Experiment gives MnTa2O6 (columbite, Pbcn) a density of 8.02 g/cm³ (X-ray density). When MnTa₂O₆ (P3̄1m) is calculated with PBE, the density is 7.69 g/cm³, the energy above competing phases is 53 meV/atom and the cohesive energy is 6.81 eV/atom.
We ran r²SCAN+rVV10 on YHBr₂ (P6₃/mmc) and found that its volume is 22.1 Å³ per atom.
We ran r2SCAN on Tm₄AuN₃ (Cmcm) and found that its volume is 15.7 Å³ per atom.
Experiment gives KReO4 (tetragonal, I41/a) a density of 4.68 g/cm³. We ran r2SCAN on KReO₄ (I4₁/amd) and found that its density is 4.15 g/cm³ and its cohesive energy is 5.32 eV/atom.
We ran PBE on VC2 (P6/mmm) (no spin) and found that its volume is 8.3 Å³ per atom.
When AgTe₂ (Pa3̄) is calculated with r2SCAN, the density is 6.98 g/cm³, the energy above competing phases is 11 meV/atom, the cohesive energy is 2.51 eV/atom and the states at Fermi level is 0.59 per eV per atom.
When PbAl₂S₄ (Cccm) is calculated with r²SCAN+rVV10, the magnetic moment is 0.00 μB per atom.
We ran r2SCAN on La₂MnAs₂S (Pmmn) and found that its formation energy is -1.62 eV per atom.
We ran PBE on Mg₄Pd₃Bi (P4/mmm) and found that its width of the middle 80% of the filled Pd d states is 2.15 eV.
We ran r2SCAN on ZrTeO₄F₂ (P1) and found that its density is 4.67 g/cm³ and its cohesive energy is 4.99 eV/atom.
When Fr₂NaSbCl₆ (Fm3̄m) is calculated with r2SCAN, the electronic permittivity by r2SCAN is 3.12.
We ran PBE on AgCrTeO₆ (P312) and found that its magnetic moment is 0.11 μB per atom.